Computed values

| Crystal | Case | Method | Remark | ΔSBH for electrons (positive = increase in effective work function) [eV] |
|---|---|---|---|---|
| an O vacancy in a stack of amorphous ZrO2 between TiN(001) electrodes | 2.0 Å from the electrode's outer plane at interface 1, at a site bonded to 1 Ti + 3 Zr, 8.6×10¹³ per cm² | PBEsol | one site in one model; the oxide holds a little charge at the Fermi level; only its sign was checked against measurements | -0.09 |
| vacancy on an O site in a stack of m-HfO2(010) with Mo(110) electrodes on both sides | interface #1, 1.6 Å from the electrode's outermost atomic layer, first shell of 2 Hf and 2 Mo, 9.4×10¹³/cm² | PBEsol | one site in one model; only its sign was checked against measurements | 0.03 |
| interstitial C in a stack of amorphous HfO2 between TiN(001) electrodes with 5.2 more O per nm² | in the electrode's outer plane at interface 1, 8.6×10¹³ per cm² | r2SCAN | one site in one model; includes another atom's leaving its site; includes a wider rearrangement of the stack; only its sign was checked against measurements | -0.06 |
| Cl_i in an amorphous-SiO2 stack bounded by Ru(0001) electrodes, with 1.1 more O atoms per nm² | N = 10.5×10¹³ cm⁻², 1.9 Å from the electrode's outermost plane at interface 1 | r2SCAN | one site in one model; only its sign was checked against measurements | -0.04 |
| oxygen vacancy in a TaC(001)/m-HfO2(001)/TaC(001) electrode stack | interface #1, 2.1 Å from the electrode's outermost atomic layer, first shell of 2 Hf and 1 Ta, 7.5×10¹³/cm² | HSE06 | one site in one model; includes another atom's leaving its site; only its sign was checked against measurements | 0.00 |
| nitrogen vacancy in a stack of a-HfO2 between two TaN(001) electrodes | in the interfacial atomic layer of the electrode at interface 1, 1 Hf and 5 Ta nearest neighbours, areal density 8.0×10¹³ cm⁻² | LAK | one site in one model; only its sign was checked against measurements | -0.15 |
| O on N's site in a stack of orthorhombic Hf0.5Zr0.5O2 between TiN(111) electrodes with 5.6 more O per nm² | located in the electrode at a distance of 1.1 Å from interface #1, CN = 6 (Ti), areal concentration 6.3×10¹³ cm⁻² | r2SCAN | one site in one model; the oxide holds a little charge at the Fermi level; only its sign was checked against measurements | 0.00 |
| Al site occupied by Nb in a stack of amorphous Al2O3 between two Mo(110) contacts with an extra 6.2 O per nm² | 2.1 Å from the electrode's outer plane at interface 1, at a site bonded to 5 O, 8.9×10¹³ per cm² | r2SCAN | one site in one model; only its sign was checked against measurements | 0.08 |
| Si site occupied by Mg in a stack of amorphous SiO2 between two Mo(110) contacts with an extra 1.8 O per nm² | interface #1, 3.2 Å from the electrode's outermost atomic layer, in amorphous SiO2, CN = 4 (O), 8.9×10¹³/cm² | HSE06 | one site in one model; includes another atom's leaving its site; includes a wider rearrangement of the stack; only its sign was checked against measurements | -0.11 |
| H on O's site in a stack of monoclinic HfO2(010) between W(110) electrodes with 5.6 more O per nm² | 1.8 Å from the electrode's outer plane at interface 1, at a site bonded to 2 Hf + 2 W, 9.4×10¹³ per cm² | PBEsol | one site in one model; includes a wider rearrangement of the stack; another form of the defect shifts it differently; only its sign was checked against measurements | 0.24 |
| oxygen vacancy in a stack of a-HfO2 between two Ti3AlC(001) electrodes | interface #1, 1.8 Å from the electrode's outermost atomic layer, first shell of 1 Al and 2 Hf, 7.2×10¹³/cm² | PBEsol | one site in one model; the oxide holds a little charge at the Fermi level; only its sign was checked against measurements | -0.01 |
| O on N's site in a stack of amorphous Ta2O5 between TiN(001) electrodes with 5.2 more O per nm² | located in the electrode at a distance of 4.3 Å from interface #1, CN = 6 (Ti), areal concentration 8.6×10¹³ cm⁻² | LAK | one site in one model; only its sign was checked against measurements | 0.00 |
| La on Zr's site in a stack of orthorhombic Hf0.5Zr0.5O2 between W(001) electrodes with 6.0 more O per nm² | 2.7 Å from the electrode's outer plane at interface 1, at a site bonded to 7 O, 7.5×10¹³ per cm² | PBEsol | one site in one model; includes a wider rearrangement of the stack; another form of the defect shifts it differently; only its sign was checked against measurements | -0.18 |
| an N vacancy in a stack of amorphous SiO2 between TiN(001) electrodes with 1.7 more O per nm² | in the electrode's outer plane at interface 1, at a site bonded to 5 Ti, 8.6×10¹³ per cm² | LAK | one site in one model; only its sign was checked against measurements | -0.02 |
| an N vacancy in a stack of amorphous Al2O3 between TaN(001) electrodes with 4.8 more O per nm² | in the electrode's outer plane at interface 1, at a site bonded to 5 Ta, 8.0×10¹³ per cm² | r2SCAN | one site in one model; includes a wider rearrangement of the stack; only its sign was checked against measurements | 0.17 |
| C on O's site in a stack of amorphous HfO2 between Ru(0001) electrodes | 1.3 Å from the electrode's outer plane at interface 1, at a site bonded to 3 Hf + 1 Ru, 10.5×10¹³ per cm² | LAK | one site in one model; the defect moves or rebonds away from this site; includes another atom's leaving its site; includes a wider rearrangement of the stack; only its sign was checked against measurements | 0.11 |
| O on N's site in a stack of amorphous Al2O3 between TiN(001) electrodes with 5.2 more O per nm² | at interface 1, in the electrode monolayer next to the oxide, with 5 Ti–defect bonds, 8.6×10¹³ cm⁻² | LAK | one site in one model; only its sign was checked against measurements | -0.07 |
| an O vacancy in a stack of amorphous Al2O3 between W(110) electrodes | 3.7 Å from the electrode's outer plane at interface 1, in the amorphous Al2O3, at a site bonded to 3 Al, 8.8×10¹³ per cm² | HSE06 | one site in one model; only its sign was checked against measurements | 0.21 |
| N on O's site in a stack of amorphous SiO2 between TaN(001) electrodes with 4.0 more O per nm² | 2.3 Å from the electrode's outer plane at interface 1, at a site bonded to 1 Si + 1 Ta, 8.0×10¹³ per cm² | r2SCAN | one site in one model; only its sign was checked against measurements | -0.02 |
| interstitial H in a stack of amorphous HfO2 between Pt(111) electrodes | 1.9 Å from the electrode's outer plane at interface 1, 9.9×10¹³ per cm² | HSE06 | one site in one model; run without spin; only its sign was checked against measurements | -0.19 |